Computed values

- the gas-phase dissociation Zr(CH2Ph)Cl3 → ZrCl3 + CH2Ph: ωB97M-V//ωB97X-D3(BJ) (remark: not checked against measurements) ΔE<sub>diss</sub>(0 K) 2.71 eV
- IrF<sub>6</sub> + Si → IrF<sub>5</sub> + SiF reaction with all species adsorbed on Ir(111): optB88-vdW//rev-vdW-DF2 (remark: the same calculation in rev-vdW-DF2 missed its lab check) E<sub>act</sub> vs. separately adsorbed reactants 0.38 eV